DFT results

The (011) surface of AlVO<sub>4</sub> (aluminum vanadium oxide) (Cmcm) was studied in r2SCAN+rVV10, where its surface energy equals 0.88 J/m2.

The (100) surface of CsLaTi<sub>2</sub>O<sub>6</sub> (cesium lanthanum titanium oxide) (Pm-3m) was studied in r2SCAN+rVV10 (remark: may be polar), where its surface energy equals 0.81 J/m2.

Within DFT-r2SCAN, the (110) surface of CuSc<sub>5</sub>O<sub>8</sub> (copper scandium oxide) (C2) is found to have a surface energy of 1.24 J/m2.

Within DFT-r2SCAN, the (130) surface of intermetallic Mn<sub>5</sub>FeCo<sub>6</sub> (Cmmm) is found to have a surface energy of 2.30 J/m2.

Within r2SCAN+rVV10, the (110) surface of Y<sub>4</sub>C<sub>5</sub> (yttrium carbide) (Pbam) is found to have a surface energy of 1.33 J/m2.

Within DFT-r2SCAN, the (10-1) surface of ThTi<sub>2</sub>O<sub>6</sub> (thorium titanium oxide) (C2/m) is found to have a surface energy of 0.93 J/m2.

Within DFT-r2SCAN, the (001) surface of Cd2Zn4(NH2)3F9 (P21) is found to have a surface energy of 0.35 J/m2.

The (001) surface of BiCu16Zn8Si7Te31I (Cm) was studied in DFT-r2SCAN (remark: may be polar), where its surface energy equals 0.37 J/m2.

The (001) surface of Ni10Pd5In5N3 (P4/mmm) (no spin) was studied in DFT-r2SCAN, where its surface energy equals 1.27 J/m2.

The (2-1-13) surface of Li<sub>3</sub>AgAu<sub>2</sub>Ga<sub>6</sub>O<sub>12</sub> (P-31m) was studied in DFT-r2SCAN (remark: may be polar), where its surface energy equals 1.12 J/m2.

The (105) surface of TaP (tantalum phosphide) (I4<sub>1</sub>md) was studied in DFT-r2SCAN, where its surface energy equals 2.57 J/m2.

The (130) surface of Ta<sub>2</sub>NbCo<sub>3</sub>Si<sub>3</sub> (tantalum niobium cobalt silicide) (Imm2) (spin polarization neglected) was studied in DFT-r2SCAN, where its surface energy equals 3.05 J/m2.